Simulation summary

r2SCAN+D3(BJ) gives a two-dimensional structure of rhombohedral SbSeCl in R-3m (5-layer stack) an electron band mass of 0.20 m_0.
HSE06+D3 predicts that rhombohedral ZrS2 in R-3m has an electron band mass of 0.51 m_0.
WC predicts that tetragonal MgCd2Hg2Se5 in I-4m2 (remark: doubtful: the gap is so narrow that the bands may be inverted) has an electron band mass of 0.03 m_0.
r2SCAN meta-GGA predicts that monoclinic Mg6STe3Se2 in C2/m (remark: doubtful) has an electron band mass of 0.28 m_0.
revTPSS gives orthorhombic Cs2LiSb in Cmcm an electron band mass of 0.20 m_0.
mBEEF predicts that tetragonal KLi2SbSe4 in I-42m has an electron band mass of 0.65 m_0.
DFT-LDA predicts that tetragonal AgZnPO4 in I-4 has an electron band mass of 0.42 m_0.
HSE06+D3 gives a sheet of Hf2S3Se in Pm (2 layers) (remark: doubtful) an electron band mass of 0.41 m_0.
DFT (PBEsol) predicts that orthorhombic RbLiBr2 in Immm has an electron band mass of 0.36 m_0.
DFT (PBEsol) predicts that orthorhombic CsRbAs3 in Fmmm (remark: doubtful) has an electron band mass of 0.55 m_0.
vdW-DF-C09 predicts that W2SnS5Te in Cm (remark: doubtful: the gap is so narrow that the bands may be inverted) has an electron band mass of 1.27 m_0.
HSE06 hybrid DFT predicts that RbKCa2Sb2 in P4mm (remark: doubtful) has an electron band mass of 0.24 m_0.
r2SCAN meta-GGA predicts that cubic RbBaHgBi in F-43m has an electron band mass of 0.19 m_0.
vdW-DF2 gives B4P2AsSb in R3m an electron band mass of 0.34 m_0.
HISS gives monoclinic Na9Ag3Sb4O16 in P2 an electron band mass of 0.40 m_0.
MS0 gives a sheet of InSbO3 in R-3 (2 layers) (remark: doubtful) an electron band mass of 1.33 m_0.
DFT-LDA gives hexagonal NaGeP in P6_3mc an electron band mass of 0.26 m_0.
rev-vdW-DF2 gives Hf2PtS2Se4 in Cm an electron band mass of 1.39 m_0.
rVV10 predicts that a sheet of BiSbSeTe2 in R-3m (3 layers) (remark: doubtful: the gap is so narrow that the bands may be inverted) has an electron band mass of 0.08 m_0.
PBEsol+D3(BJ) predicts that a two-dimensional structure of rhombohedral CdCl2 in R-3m (5-layer stack) has an electron band mass of 0.62 m_0.
SOGGA11 gives Al2SnIBr5 in P1 an electron band mass of 2.30 m_0.
r2SCAN meta-GGA gives orthorhombic Rb2NiSb2 in Cmcm an electron band mass of 0.28 m_0.
r2SCAN meta-GGA predicts that Al2PAs in P21/m has an electron band mass of 0.22 m_0.
optPBE-vdW gives monoclinic Ag2Ga2S3O in C2 an electron band mass of 0.15 m_0.
MGGAC predicts that a two-dimensional structure of rhombohedral WSTe in R3m (2-layer stack) (remark: doubtful) has an electron band mass of 0.59 m_0.
HSE06+D3 gives trigonal Ca2In2S5 in P-3m1 an electron band mass of 0.24 m_0.
HSE06 hybrid DFT gives monoclinic IrBiP in P2_1/c an electron band mass of 0.29 m_0.
r2SCAN+SOC predicts that RbHgBiBr6 in P312 (remark: doubtful) has an electron band mass of 1.60 m_0.
DFT (PBEsol) predicts that ZrTi2Pt2NiGe3 in Cm has an electron band mass of 1.17 m_0.
r2SCAN meta-GGA gives orthorhombic Mg2Zn3SSe4 in Imm2 an electron band mass of 0.18 m_0.
DFT (PBEsol) gives monoclinic In2TaNbO8 in P2 an electron band mass of 1.14 m_0.
HSEsol gives a two-dimensional structure of monoclinic MgBrAt in C2/m (1-layer slab) an electron band mass of 0.25 m_0.